Computed values

Within rigid-ion Morse (force field), Ba3NiO4 (R-3c, no. 167) (+2.4% [11-20] uniaxial strain, lateral dimensions fixed) is found to have an energy difference ΔE with respect to the unstrained lattice of 3.503 meV per atom and a stress along the uniaxial loading direction (positive for tension) of 2.371 GPa.

Lu2Hf2O5Se2 (I4/mmm, no. 139) (at the lattice parameters of La2Hf2O5Se2) was studied in r²SCAN, where its softest optical mode frequency at q = 0 (negative if unstable) equals 37.12 cm⁻¹, its relative permittivity ε_r (electronic contribution, averaged over directions) equals 5.199, its long-wavelength index of refraction (isotropic average) equals 2.280 and its optical birefringence (extraordinary minus ordinary) equals -0.080.

Within PET-MAD-S 1.6 (machine-learned potential), Rh3Pt (I4/mmm, no. 139) is found to have an E_f of -0.07 eV per atom.

ScTaO4 (Cmc21) was studied in r²SCAN, where its density ρ equals 6.348 g/cm3, its average nearest-neighbor distance ⟨d_NN⟩ equals 1.951 angstrom, its lattice constant a equals 3.725 angstrom, its lattice parameter b equals 15.63 angstrom, its length of lattice vector c equals 5.211 angstrom and its Sc-site bond length averaged over the 9 nearest neighbours equals 2.490 angstrom.

Within PBEsol, Hf2ZrSe5S (Cm) is found to have an electron band mass of 0.39 mₑ.

Ta3MoGa2C2 (P3m1, no. 156) was studied in SOGGA, where its density of states N(E) averaged over approximately E_F ± 0.2 eV equals 0.418 states/eV per atom.

Within HSE06, Zr2AuC (R-3m, no. 166) is found to have an atomic volume of 17.0 Å³/atom.

Within MACE-MPA-0 (machine-learned potential), CdZn2STe2 (I-4m2, no. 119) (+3% [001] uniaxial strain, lateral dimensions fixed) is found to have an energy difference ΔE with respect to the unstrained lattice of 4.861 meV per atom and a stress along the uniaxial loading direction (positive for tension) of 1.809 GPa.

Within GAM, In4Al4NAs7 (R3m) (at 3 GPa) is found to have an atomic volume of 24.2 Å³/atom.

Within PBEsol, NbRh (P4/mmm, no. 123) is found to have a density of states N(E) averaged over approximately E_F ± 0.2 eV of 0.807 states/eV per atom and a mean Fermi velocity ⟨v_F⟩ of 6.207 10⁵ m/s.

PbCO2Cl (C2/m) (+2% biaxial strain in the (010) plane) was studied in r²SCAN, where its atomic volume equals 17.0 Å³/atom.

Within r²SCAN, ordered Ta4Al0.5Ga0.5Ge (P422, no. 89) ((001) biaxial strain, ε = +1.2%) is found to have a lattice constant a of 6.346 angstrom, a length of lattice vector c of 5.080 angstrom, a density ρ of 13.71 g/cm3, an average nearest-neighbor distance ⟨d_NN⟩ of 2.644 angstrom, a distance from tantalum to the closest atom in its first coordination shell of 2.696 angstrom and a maximum distance from Ta to its first-shell neighbors of 3.389 angstrom.

Within SevenNet-0 (machine-learned potential), NbRuCu4 (F-43m, no. 216) (remark: without LO-TO splitting) is found to have a highest optical phonon frequency at Γ of 343 cm⁻¹.

CuSbTe2 (Pnma, no. 62) was studied in vdW-DF2 (remark: doubtful: it includes the strain energy of another functional's geometry), where its E_f equals -0.01 eV per atom.

CaAuZn2Sn (I4mm, no. 107) was studied in HSE06 (remark: without LO-TO splitting), where its highest optical phonon frequency at Γ equals 169 cm⁻¹.

Within PBEsol, BaCu2Ni (R3m, no. 160) is found to have a room-temperature resistivity of 12.3 μΩ cm.

Within PBEsol, MgMnPt4Au2N2 (I4/mmm) (remark: not the ground state) is found to have a softest optical mode frequency at q = 0 (negative if unstable) of 40.85 cm⁻¹.

Within HSE06, InAlBP3 (P3m1, no. 156) is found to have a theoretical minimum direct band gap of 0.892 eV, a hole effective mass (harmonic mean over directions) of 0.284 mₑ, a modulus of rigidity (Hill average) of 49.86 GPa, a Young's modulus (Voigt–Reuss–Hill average) of 126.5 GPa, an elastic stiffness constant C11 of 144.1 GPa and an elastic stiffness constant C12 of 51.95 GPa.

Within HSE06, PbGe9 (R3m, no. 160) is found to have a theoretical band gap of 0.00 eV.

Within SevenNet-l3i5 (machine-learned potential), Y3ZnIn2Al3 (P-62m) is found to have a softest optical mode frequency at q = 0 (negative if unstable) of 65.98 cm⁻¹.

Within HSE06, CdHg2S2Se (C2, no. 5) is found to have a theoretical minimum direct band gap of 1.840 eV.

Within r²SCAN+rVV10, ordered In0.6Al0.4P0.8Sb0.2 (Imm2, no. 44) (remark: doubtful: it includes the strain energy of another functional's geometry) is found to have an E_f of -0.39 eV per atom.

Within PBEsol+SOC, SrGdO4 (Cm) (remark: doubtful: the cells may be in different spin or electronic states, so their differences needn't come from the stated change) is found to have a density of states N(E) averaged over approximately E_F ± 0.2 eV of 0.513 states/eV per atom.

Within rigid-ion Morse (force field), SrO (P63/mmc, no. 194) is found to have an energy relative to the rock-salt phase of 152.3 meV per atom.